Within RPBE//rev-vdW-DF2, the elementary step Ir(acac)(CO)2(ads) → Ir(CO)2(ads) + acac(ads) on CO-precovered Ir(111) (5.6 CO/nm²) (1.61 nm² cell, acac: acetylacetonate) (remark: DFT didn't follow the whole path; the reactant is unbound in this method, so this means little) is found to have a transition-state energy relative to the adsorbed reactant of 1.86 eV.